Computed values

With r2SCAN+rVV10, we obtain for the reaction I(g) → I(surface) on initially bare Cu(111), after adsorbing 13.7 I per nm² (0.66 nm² cell) (remark: this method missed its lab check; a rebuilt layer, which a real surface needn't reach; r2SCAN+rVV10's magnetism here may be an artefact) a mean ΔE_rxn from zero up to this coverage of -2.16 eV.
Calculations on the reaction N(surface) + 3 HCl(g) → 3 Cl(surface) + NH3(g) on initially bare TiN(100) after substitution of 2.8 N per nm², each by 3 Cl (0.71 nm² surface cell) with r2SCAN+rVV10 (remark: not checked against measurements; a rebuilt layer, which a real surface needn't reach) yield a mean ΔE_rxn from zero up to this coverage of -3.25 eV and a coverage-averaged reaction energy, 1.4 nm⁻² → this coverage of -2.83 eV.
Calculations on the reaction O(g) → O(surface) on (2×1)-reconstructed Si0.5Ge0.5(100) surface with every dimer atom capped by a single H, after adsorbing 19.6 × 10¹⁴ O atoms/cm² (1.23 nm² surface cell) with r2SCAN+rVV10 (remark: this method missed its lab check on metals; a rebuilt layer, which a real surface needn't reach; one random arrangement of the alloy) yield a mean ΔE_rxn from zero up to this coverage of -6.61 eV.
With HSE06//r2SCAN+rVV10, we obtain for the reaction O(surface) + 2 HF(g) → 2 F(surface) + H2O(g) on initially clean rutile TiO2(110) with 2.6 O atoms per nm² each replaced by 2 F atoms (1.15 nm² surface cell) (remark: not checked against measurements; sensitive to the slab's thickness) a mean ΔE_rxn from zero up to this coverage of -1.59 eV and a coverage-averaged reaction energy, 1.7 nm⁻² → this coverage of -1.28 eV.
With rev-vdW-DF2//r2SCAN+rVV10, we obtain for the reaction H(surface) + 1/2 Cl2(g) → Cl(surface) + 1/2 H2(g) on Cl-exchanged Si(110):H (one H per top Si atom) with 7.2 H per nm² converted to Cl (1.25 nm² surface cell) (remark: r2SCAN+rVV10 missed its lab check on metals) a mean ΔE_rxn from zero up to this coverage of -1.57 eV.
With HSE06//r2SCAN+rVV10, we obtain for the reaction F(g) → F(surface) on germanium (100) surface, initially bare with p(2×2) buckled dimers, with 7.8 × 10¹⁴ F atoms/cm² adsorbed (1.28 nm² surface cell) (remark: r2SCAN+rVV10 missed its lab check on metals; a rebuilt layer, which a real surface needn't reach) a mean ΔE_rxn from zero up to this coverage of -4.32 eV.
With r2SCAN+rVV10, we obtain for the reaction HBr(g) → HBr(surface, split or whole) on initially bare ZrO2(-111) (monoclinic phase) + 3.0 HBr/nm² adsorbed (1.33 nm² surface cell) (remark: not checked against measurements; a rebuilt layer, which a real surface needn't reach) a mean ΔE_rxn from zero up to this coverage of -2.05 eV and a coverage-averaged reaction energy, 1.5 nm⁻² → this coverage of -1.85 eV.
Calculations on the reaction 2 N(surface) + 3/2 O2(g) → 3 O(surface) + N2(g) on rearranged form of bare β-Si3N4(0001), after replacing 2 N by 3 O at 4.0 places per nm² (1.50 nm² surface cell) with rev-vdW-DF2//r2SCAN+rVV10 (remark: not checked against measurements; a rebuilt layer, which a real surface needn't reach; its edge-sharing tetrahedra may be unusually reactive) yield a mean ΔE_rxn from zero up to this coverage of -10.69 eV.
With r2SCAN+rVV10, we obtain for the reaction OH(surface) + 1/2 Cl2(g) → Cl(surface) + 1/2 O2(g) + 1/2 H2(g) on surface obtained from hydroxylated MgO(111) (13.1 bridging OH per nm²) by 1.1 OH-to-Cl substitutions per nm² (0.92 nm² surface cell) (remark: not checked against measurements) a mean ΔE_rxn from zero up to this coverage of 1.13 eV.
With HSE06//r2SCAN+rVV10, we obtain for the reaction O(surface) + 2 HCl(g) → 2 Cl(surface) + H2O(g) on (-111) surface of monoclinic HfO2, bare at first, after ligand exchange of 3.1 O per nm² at a ratio of 2 Cl per O (1.31 nm² surface cell) (remark: not checked against measurements) a mean ΔE_rxn from zero up to this coverage of -1.44 eV and a coverage-averaged reaction energy, 1.5 nm⁻² → this coverage of -0.95 eV.
Calculations on the reaction OH(surface) + HF(g) → F(surface) + H2O(g) on hydroxylated bixbyite In2O3(111), with 3.4 bridging OH per nm², after replacing 2.3 OH per nm² by F (1.78 nm² surface cell) with RPBE//r2SCAN+rVV10 (remark: not checked against measurements) yield a mean ΔE_rxn from zero up to this coverage of -0.44 eV and a coverage-averaged reaction energy, 1.1 nm⁻² → this coverage of -0.40 eV.
With r2SCAN+rVV10, we obtain for the reaction I(g) → I(surface) on RuAl(110) slab, initially bare, with I surface coverage of 4.0 atoms per square nanometre (1.00 nm² surface cell) (remark: this method missed its lab check; r2SCAN+rVV10's magnetism here may be an artefact) a mean ΔE_rxn from zero up to this coverage of -3.42 eV.
With HSE06//r2SCAN+rVV10, we obtain for the reaction HCl(g) → HCl(surface, split or whole) on rearranged OH-terminated amorphous Al2O3 after adsorption of 5.4 HCl/nm² (1.11 nm² surface cell) (remark: not checked against measurements; a rebuilt layer, which a real surface needn't reach; one patch of a glass that a learned potential made) a mean ΔE_rxn from zero up to this coverage of -0.82 eV and a coverage-averaged reaction energy, 3.6 nm⁻² → this coverage of -0.48 eV.
Calculations on the reaction HCl(g) → HCl(surface, split or whole) on AlN(10-10), with one OH on each top Al and one H on each top N, after adsorbing 4.3 HCl per nm² (0.93 nm² surface cell) with r2SCAN+rVV10 (remark: not checked against measurements; a rebuilt layer, which a real surface needn't reach; the starting surface has a lower form) yield a mean ΔE_rxn from zero up to this coverage of -1.23 eV and a coverage-averaged reaction energy, 2.2 nm⁻² → this coverage of -1.28 eV.
Calculations on the reaction HCl(g) → HCl(surface, split or whole) on fully dehydroxylated, siloxane-bridged α-quartz SiO2(0001) following uptake of 1.4 HCl/nm² on the clean surface (1.44 nm² surface cell) with HSE06//r2SCAN+rVV10 (remark: not checked against measurements; a rebuilt layer, which a real surface needn't reach) yield a mean ΔE_rxn from zero up to this coverage of -0.70 eV and a coverage-averaged reaction energy, 0.7 nm⁻² → this coverage of -0.69 eV.
With HSE06//r2SCAN+rVV10, we obtain for the reaction O(surface) + H2S(g) → S(surface) + H2O(g) on initially clean w-ZnO(10-10) with 8.9 nm⁻² O exchanged for S (1.34 nm² surface cell) (remark: not checked against measurements; a rebuilt layer, which a real surface needn't reach) a mean ΔE_rxn from zero up to this coverage of -0.94 eV and a coverage-averaged reaction energy, 6.0 nm⁻² → this coverage of -0.87 eV.